First-principles data

With HSE06, we obtain for the (001) facet of Ti8Al (No. 139) (d_slab = 7.9 Å) a density of states within about 0.2 eV of the Fermi level of 0.720 states/eV per atom.

With r²SCAN, we obtain for the (010) facet of Y3Cu4Zn2 (No. 12) (d_slab = 8.5 Å) a density of states within about 0.2 eV of the Fermi level of 0.642 states/eV per atom.

With r²SCAN, we obtain for a (101) slab of Zr5Ga3 (thickness of about 7 Å, with substitution of the outermost Ga by Al) a density of states within about 0.2 eV of the Fermi level of 1.107 states/eV per atom.

Calculations on TiNbAlN (No. 187) with r2SCAN+SOC yield a density of states within about 0.2 eV of the Fermi level of 0.426 states/eV per atom.

With HISS, we obtain for the (100) facet of LaAu2Ag2 (No. 139) (d_slab = 8.0 Å) (remark: doubtful) a density of states within about 0.2 eV of the Fermi level of 0.348 states/eV per atom.

With TM, we obtain for the (101) facet of RhPt2 (No. 141) (d_slab = 7.6 Å) a density of states within about 0.2 eV of the Fermi level of 1.750 states/eV per atom.

With HSE06, we obtain for the (001) surface of Hf2TaNbGe2 (Immm) (14.7 Å film) a density of states within about 0.2 eV of the Fermi level of 0.319 states/eV per atom.

Calculations on the (110) facet of InAu2Sb (No. 123) (d_slab = 5.6 Å) with MS-B86bl (remark: doubtful) yield a density of states within about 0.2 eV of the Fermi level of 0.427 states/eV per atom.